Computed values

vdW-DF-C09 run on ordered W₀.₅Mo₀.₅Se₁.₂₅Te₀.₇₅ in P3m1, #156, neutral V_Se (site 4 of 5), 36-atom supercell, referenced to the pure elements (remark: doubtful: it includes the strain energy of another functional's geometry) finished: formation energy E_f = 3.89 eV